Crystal	Symmetry	System	Functional	Remark	Result
non-defective O atom near the interface of amorphous Al2O3 on ZnO(11-20)	-	5.3 Å into the amorphous Al2O3 from interface 2, total charge +1, reaction: among the atoms of O-H, a step that breaks O-Al, Al-O, Al-O, Al-O and O-H and forms O-H, Al-O, Al-O, Al-O, Al-O and Al-O	r²SCAN	one path at one site in one model; a more direct path may be much lower; HSE06 and r2SCAN have different tops; not checked against measurements	forward energy barrier 2.74 eV; reverse energy barrier 1.38 eV
wurtzite GaN	P63mc	In on Ga's site next to Mn on Ga's site, charge 0, spin 2, about Cs symmetry, nucleus: In with 4 N at 2.10 to 2.14 Å, part of the defect, 3.18 Å from the atom with the most spin	DD-PBE0 on HSE06 geometries	-	CQ(¹¹⁵In) -51.9 MHz; atomic spin population (Voronoi partitioning) 0.004 electrons
Hf(NH2)Br* + H* → Hf(NH2)* + HBr* on HfN(100) (Hf/N termination)	-	-	rev-vdW-DF2	this method missed its lab check; freeing the products takes more than this barrier; the path's real top is probably higher; probably too high; only an estimate, as no saddle converged; a reactant or product has no intact minimum	activation energy relative to the separately adsorbed reactants 3.45 eV
SiH2Cl2* → SiH2Cl* + Cl* on the Ni-terminated (100) surface of δ-Ni2Si (b < a < c setting) with 2.9 PF3/nm² preadsorbed	-	1.05 nm² cell	RPBE//rev-vdW-DF2	the layer rearranges into a higher form than its reference, and a lower one may exist; the barrier may be too low, as DFT didn't follow the whole path	reverse activation barrier from the separately adsorbed products 1.08 eV; ETS relative to the gas-phase reactant 0.33 eV; transition-state energy relative to that on the clean surface, both referenced to the gas phase 0.66 eV
Cl diffusion along the Σ5 (310)[001] symmetric tilt grain boundary in fcc Ag	-	-	GGA-PBEsol	the same calculation in r2SCAN missed its lab check	Q along [001] (formation + migration) 0.67 eV; Q along [1-30] (formation + migration) 1.01 eV; activation energy in the easiest direction minus the bulk value -0.74 eV; segregation-corrected activation energy difference, Qgb + E_seg − Q_bulk (easiest direction) -1.41 eV
zinc-blende indium monophosphide	-	substitutional Se impurity at the P site next to a vacancy on the P sublattice, charge +1, spin 1/2, about C1 symmetry, nucleus: In with 4 P at 2.55 to 2.57 Å, 8.4 Å from the atom with the most spin	HSE	this charge is never the stable one; the isotropic part lacks core polarization	smallest-magnitude principal value of the ¹¹⁵In hyperfine tensor 103 MHz; intermediate-magnitude principal value of the ¹¹⁵In hyperfine tensor 104 MHz; ¹¹⁵In hyperfine A-tensor eigenvalue with the largest absolute value 124 MHz
amorphous Ga-Zn oxide (Ga:Zn = 1:5)	-	Zn atom (bonded to 4 O; 2.99 Å from the defect) at an O vacancy (charge +2; the missing O was bonded to 1 Ga and 2 Zn; nearest metals Zn at 2.0 Å, Zn at 2.7 Å, Ga at 2.7 Å, Zn at 2.8 Å and Zn at 3.0 Å)	r²SCAN	not checked against measurements; a learned potential made the glass; includes a lasting rearrangement of the glass; without the cell's charged background, about 0.2 eV higher per unit of positive charge; with the core hole its sign may differ	Zn 1s binding energy shift without final-state effects, relative to the Zn average in the defect-free film 0.23 eV; initial-state ΔBE(Zn 1s) vs. the same atom without the defect 0.16 eV
initially bare rutile GeO2(110), after adsorbing 5.6 HF per nm²	-	1.07 nm² cell	r2SCAN+rVV10	sensitive to the slab's thickness	avg. Bader partial charge, added H on 1 O 0.66 e; mean H-O bond length for added H bonded to 1 O 0.991 Å